Calculated properties

Compound, Space group, Method, Remark, Result
Sr2Rh4AuSn3, #115, DFT-r2SCAN, -, Rh 4d electron count per atom (filled states) 8.6; E_F-referenced center of mass of the occupied Rh 4d partial DOS -2.18 eV; Au 5d electron count per atom (filled states) 9.7; E_F-referenced center of mass of the occupied Au 5d partial DOS -4.52 eV; Sn 5s electron count per atom (filled states) 1.5; E_F-referenced center of mass of the occupied Sn 5s partial DOS -7.85 eV
Sc8RhGa3, #186, DFT-r2SCAN, -, main component V_zz of the EFG tensor at Rh 3.89 ×10²¹ V/m²; η_Q(Rh) 0.00; main component V_zz of the EFG tensor at Ga 3.77 ×10²¹ V/m²; η_Q(Ga) 0.29; magnitude of C_Q(Ga) 15.6 MHz; highest nuclear quadrupole resonance frequency of gallium 7.91 MHz
CsLiCeCl5, C2/c, r2SCAN+U, -, average QTAIM charge of Cs 0.89 e; average QTAIM charge of Li 0.91 e; average QTAIM charge of Ce 2.11 e; average QTAIM charge of Cl -0.78 e
Na4PaPu3S8, R-3m, DFT-r2SCAN, -, Fermi-level DOS projected onto Pa 6d orbitals (per eV per Pa atom) 0.18; Fermi-level DOS projected onto Pa 5f orbitals (per eV per Pa atom) 1.12; Fermi-level DOS projected onto Pu 6d orbitals (per eV per Pu atom) 0.23; Fermi-level DOS projected onto Pu 5f orbitals (per eV per Pu atom) 2.60; Fermi-level DOS projected onto S 3p orbitals (per eV per S atom) 0.022
TlBiPo2, #166, r2SCAN+rVV10, -, main component V_zz of the EFG tensor at Po -1.46 ×10²¹ V/m²; η_Q(Po) 0.00
AgGaAl14, #38, DFT-r2SCAN, -, mean Ag Bader volume 21.0 Å³; mean Ga Bader volume 19.3 Å³; mean Al Bader volume 15.5 Å³
NaPdF4, #14, DFT-r2SCAN, -, energy offset ΔE to the next same-spin valence band 0.56 eV
C22H18O8Zn, C2, r2SCAN+rVV10, -, main component V_zz of the EFG tensor at Zn -4.09 ×10²¹ V/m²; η_Q(Zn) 0.48; magnitude of C_Q(Zn) 12.1 MHz; highest nuclear quadrupole resonance frequency of zinc 3.48 MHz
FeRhGa2, #123, DFT-r2SCAN, "With all its spins parallel, the crystal lies 61 meV per spin above this order in r2SCAN, which is far less than in the model. So its spins don't follow the model, and none of these values can be relied on", site-averaged Fe spin moment (incl. induced contributions) 2.04 μ_B
RbTe6, #15, DFT-HSE06, -, calculated bandgap energy 0.0 eV
Hf2NbSn, #123, DFT-r2SCAN, -, "bare plasma frequency ω_pl 4.10 eV; v_F,rms 4.66 ×10⁵ m/s; ρ_0 × λ 14.2 ×10⁻¹⁶ Ω m²; minimum plasma energy ħω_p 4.04 eV; Drude plasma energy (maximum over directions) 4.22 eV; ρ × λ (best axis) 13.1 ×10⁻¹⁶ Ω m²"
C10H10LiNO3, #5, r2SCAN+rVV10, -, effective mass of electrons 4.20 mₑ
Ti6GeSb2, #189, DFT-r2SCAN, -, cell volume per atom 18 Å³ per atom
MoP2O7, #14, r2SCAN+U, -, energy above hull (E_hull) 5 meV/atom; volumetric mass density 3.24 g/cm³
ZnMn3(P2O7)2, P21/c, r2SCAN+U, -, effective mass of electrons 0.55 mₑ
CrPd9Ga2, P4/mmm, DFT-r2SCAN, -, Fermi-level DOS projected onto Cr 3d orbitals (per eV per Cr atom) 1.07; Fermi-level DOS projected onto Pd 4d orbitals (per eV per Pd atom) 0.81; Fermi-level DOS projected onto Ga 4s orbitals (per eV per Ga atom) 0.14; Fermi-level DOS projected onto Ga 4p orbitals (per eV per Ga atom) 0.12
CaScOsO6, #163, DFT-r2SCAN, -, net magnetization 0.099 T; spin polarization of the density of states at the Fermi level 100 %
Y2AgAu3Ga4, #115, DFT-r2SCAN, -, main component V_zz of the EFG tensor at Y 3.75 ×10²¹ V/m²; η_Q(Y) 0.08; main component V_zz of the EFG tensor at Ag -1.42 ×10²¹ V/m²; η_Q(Ag) 0.00
Sr2Zn4Ga3Si, #115, DFT-r2SCAN, -, Fermi-level density of states 0.36 per eV per atom
Bi2InO6, #150, DFT-r2SCAN, -, volumetric mass density 8.44 g/cm³
RbK2In3I6, #12, r2SCAN+rVV10, -, calculated E_g^dir (with SOC) 2.63 eV
WFeB2, #38, DFT-r2SCAN, -, optical reflectivity R at 450 nm 48 %; optical reflectivity R at 550 nm 54 %; optical reflectivity R at 633 nm 57 %; optical reflectivity R at 650 nm 57 %
Sb3SeI7, #156, r2SCAN+rVV10, -, average QTAIM charge of Sb 1.04 e; average QTAIM charge of Se -0.61 e; average QTAIM charge of I -0.36 e
La2MgIr3Sn4, P-4m2, DFT-r2SCAN, -, formation energy from the elements -0.6 eV atom⁻¹